DFT results

compound, case, theory, mean Bader charge of Ce [e], mean Bader charge of Hf [e], mean Bader charge of Zr [e], mean Bader charge of O [e]
antipolar orthorhombic (Pbca) Hf0.5Zr0.5O2 with Ce on 6.25% of the cation sites, "clamped to the polar phase's (111) plane at -2% biaxial strain, in its own lowest orientation, one quasi-random Hf15Zr15Ce2O64 cell", r2SCAN+rVV10, 2.41, 2.73, 2.69, -1.34